According to TASK on r²SCAN geometries, AlSb:C (F-43m, N_C = 2.7×10²⁰ cm⁻³, 1.56% of Sb sites) (periodic doping, neutral charge state, lattice vectors held at pristine r2SCAN+rVV10 values, SOC off) (remark: not checked against measurements) has a band velocity at the Fermi surface normalized to the undoped band's (corrected for the dopant array's band folding) of 0.98, a Bloch character of the unfolded band at the Fermi energy of 95 %, a contribution of carbon orbitals to the band on the Fermi surface (FS) of 0.4 % and a replaced-atom character of the undoped band at the Fermi surface of 1.4 %.
According to HSE06 on r²SCAN geometries, an extra Ti atom in amorphous HfSiO4 (charge +1, Fermi level at mid-gap, mean over cells' lowest sites) (remark: not checked against measurements; a learned potential made the glass; charge or spin leaves the guest in some cells) has a formation energy with μ_Ti set to the energy of an isolated Ti atom of -4.97 eV.
At the r²SCAN on r²SCAN+rVV10 geometries level, a C atom (bonded to 3 H and C, and to Ru of the surface) of intact adsorbed Hf(MeCp)2Me(OMe) on adsorbate-free Ru (0001) facet (surface concentration Γ = 0.63 nm⁻²) (remark: partly dissociated, with a bond stretched by over 18%; at best metastable, as a reacted form is lower) shows a ground-state q_Bader(C) of -0.10 e, a Q_Bader of C (final state, incl. core-hole charge) of -1.17 e and a Bader electrons gained by the adsorbate upon core-hole creation (overestimates the charge transfer) of 0.56.
According to rev-vdW-DF2, the transition state for diffusion of C into the Mo(100) surface (1.3 C atoms/nm², between its most stable site on the surface and that up to 2.15 Å deep) has a largest shift in a host atom's position of 1.05 Å and a host-lattice strain energy of 2.37 eV.
According to r²SCAN+rVV10, the band of the Si-O stretch of OH bonded to Hf and Si (one mode per cell) at the reacting site before the step O-HfCl3* + N2H4 → O-HfCl2(NHNH2)* + HCl (earlier: HfCl4 binds at O-H and loses Cl as HCl) on α-cristobalite SiO2(101) with 4.9 single silanols per nm² (1.6 nm² cell) has an average length of the stretching bonds of 1.675 Å and a Cartesian spring constant between the bonded atoms along the internuclear axis of 18.7 eV/Å².
At the HSE06 level, Ti_i in ordered Mg0.25Zn0.75Se (P-43m) (alloy with an ordered atomic arrangement) (remark: a lower state may be missing; this method missed its lab check on levels) shows a zero-phonon line energy E_ZPL for capture of a hole by the defect with charge +1 of 1.76 eV, a Franck–Condon relaxation energy on hole trapping by the +1 charge state of 0.26 eV, a mean phonon energy Eph for capture of a hole by the +1 charge state of 28 meV, a lower bound to the Huang-Rhys S factor for hole capture at a centre in charge state +1 of 9.4, a classical barrier ΔEb for non-radiative hole capture in the +1 charge state of 2.13 eV and a photoluminescence peak energy for radiative recombination of a valence-band hole with the defect in charge state +1 of 1.50 eV.
At the r²SCAN+rVV10 level, a surface N atom (bonded to 2 H and Al, and to Mg of the adsorbate; donating an H bond to N; level with the adsorbate-free surface's top heavy atom) beside the adsorbed product of the step N-H* + MgCp2 → N-Mg(C5H5)* + CpH on AlN(10-10), with one NH2 on each top Al and one H on each top N (coverage 1.08 per nm²) (remark: the product may have lower forms) shows a d_min(N–H) of 1.01 Å, a longest N-H bond distance of 1.03 Å, a r(N-Al) of 1.86 Å, a substrate–adsorbate bond distance d(N–Mg) of 2.05 Å and a H···N distance as donor D in D–H···N of 2.06 Å.
According to r²SCAN+rVV10 on rev-vdW-DF2 geometries, an ordered monolayer of the phosphonic acid C10H6F17O3P (R-PO(OH)2 → RPO3H* + ½ H2, R = 1H,1H,2H,2H-perfluorodecyl) on bare NiAl(110) (3.46 molecules per nm², 2 per cell) (remark: this kind of calculation missed its lab check; such changes were mostly too negative) has a work function shift relative to the uncoated surface of -0.52 eV.
At the r²SCAN on HSE06 geometries level, P_In–P_In in indium phosphide (charge +1, spin 1/2, about C1 symmetry, nucleus: P with 3 P at 2.24 to 2.27 Å, part of the defect, 5.02 Å from the atom with the most spin) (remark: this charge is never the stable one) shows a N↑ − N↓ in the atom's Voronoi cell of 0.004 electrons.
At the PW6B95-D3(BJ)//ωB97X-D3(BJ) level, the gas-phase oxidative-addition pathway from MoCl4 + Cl2 to MoCl6 (remark: the same calculation in ωB97M-V missed its lab check on activation energies) shows an activation enthalpy ΔH‡ at 298 K for the triplet pathway from isolated reactants of 63.9 kJ mol⁻¹.
According to harmonic transition-state theory on r²SCAN+rVV10//rev-vdW-DF2, CH3CH(CH2)CH3 detachment on Al/Ru-terminated RuAl(110) (Al(CH3CH(CH2)CH3)(acac) → Al(acac) + CH3CH(CH2)CH3, all species adsorbed) (acac: acetylacetonate) (remark: the same calculation in rev-vdW-DF2 missed its lab check on barriers; the slab's lower magnetic state isn't used) has a log₁₀ of the forward rate constant kf (s⁻¹) at 200 °C of 1.5, a log₁₀ of the forward rate constant kf (s⁻¹) at 300 °C of 3.8, a log₁₀ of the forward rate constant kf (s⁻¹) at 400 °C of 5.4 and a log10 of the site-normalized backward rate constant in s⁻¹ at unit coverages, 300 °C of 4.1.
At the binary-encounter-Bethe (BEB) theory on G0W0 levels//ωB97X-D3(BJ) level, gaseous InMe3(OH2) (name: aquatrimethylindium) (remark: not checked against measurements) shows a total electron-impact ionization cross section at 70 eV of 17.5 Å², a total electron-impact ionization cross section at 100 eV of 17.1 Å², a total electron-impact ionization cross section at 200 eV of 13.7 Å², a total electron-impact ionization cross section at 500 eV of 8.22 Å² and a total electron-impact ionization cross section at 1000 eV of 5.04 Å².
According to rev-vdW-DF2, Si2Cl6 adsorbed on Co/Si-terminated CoSi(100) precovered with 2.6 CH2CHCH2 per nm² (1.17 nm² cell) (remark: it may split as it lands) has a smallest bond length between Cl of the adsorbate and Co of the surface of 2.28 Å, a smallest bond length between Si of the adsorbate and Co of the surface of 2.29 Å, a length of the longest Cl-Si bond within the adsorbed species of 2.34 Å and a silicon–silicon bond length in the adsorbate of 2.38 Å.
At the transition-state theory with Eckart tunneling on CCSD(T)//ωB97X-D3(BJ) level, the gas-phase protolysis HfCl3F + HF → HfCl2F2 + HCl (remark: the same calculation in ωB97M-V missed its lab check on rates; its basis overbinds saddles with such heavy atoms, so the barrier is probably too low) shows a log₁₀[k∞(100 °C)/(cm³ molec⁻¹ s⁻¹)] of -13.2, a log₁₀[k∞(200 °C)/(cm³ molec⁻¹ s⁻¹)] of -13.2, a log₁₀[k∞(300 °C)/(cm³ molec⁻¹ s⁻¹)] of -13.1 and a log₁₀[k∞(400 °C)/(cm³ molec⁻¹ s⁻¹)] of -13.0.
According to PBEsol on HSE06 geometries, Mo on In's site next to Si on In's site in bixbyite In2O3 (Ia-3) (charge +2, spin 1, on the In site with 6 O at a mean 2.19 Å and the In site with 6 O at a mean 2.19 Å, about C1 symmetry, nucleus: Mo with 6 O at 1.92 to 2.27 Å, part of the defect and with the most spin) (remark: not checked against measurements) has a CQ(⁹⁵Mo) of 4.39 MHz.
According to optB88-vdW//rev-vdW-DF2, the reaction SiH3I* → SiH2I* + H* on Ni/Si-terminated NiSi(010) (axes b < a < c) (remark: the same calculation in rev-vdW-DF2 missed its lab check; it probably has a faster way to split) has an activation energy from the adsorbed reactant of 0.07 eV and an energy of the activated complex relative to the reactant in the gas phase of -0.96 eV.